{"compound": "an As vacancy with added 2 H near the interface of Al2O3 on cation-terminated In0.5Ga0.5As(001)", "system": "2.0 Å into the In0.5Ga0.5As from interface 1, the upper cation-terminated (001) face of In0.5Ga0.5As against Al2O3", "method": "r2SCAN meta-GGA", "remark": "one site in one model; one charge is only metastable; the passivant doesn't stay bonded at the defect; includes a wider rearrangement of the stack; its depth differs with its charge; the same calculation in HSE06 missed its lab check", "thermodynamic charge-state transition energy (+5/+4) from the valence band top of In0.5Ga0.5As [eV]": -0.29, "thermodynamic charge-state transition energy (+5/+3) from the valence band top of In0.5Ga0.5As [eV]": -0.69, "thermodynamic charge-state transition energy (+4/+3) from the valence band top of In0.5Ga0.5As [eV]": -1.08, "thermodynamic charge-state transition energy (+3/+1) from the valence band top of In0.5Ga0.5As [eV]": -0.15, "thermodynamic charge-state transition energy (+2/+1) from the valence band top of In0.5Ga0.5As [eV]": -0.48}
{"compound": "interface-adjacent H interstitial at the coherent In0.5Ga0.5As/InP(001) heterointerface", "system": "8.9 Å into the In0.5Ga0.5As from interface 1, bonded to 1 As at charge +1, bonded to 1 Ga at charge -1", "method": "r2SCAN meta-GGA", "remark": "one site in one model; one charge is only metastable; the same calculation in HSE06 missed its lab check", "thermodynamic charge-state transition energy (+1/0) from the valence band top of In0.5Ga0.5As [eV]": 0.81, "thermodynamic charge-state transition energy (+1/-1) from the valence band top of In0.5Ga0.5As [eV]": 0.53, "thermodynamic charge-state transition energy (0/-1) from the valence band top of In0.5Ga0.5As [eV]": 0.24}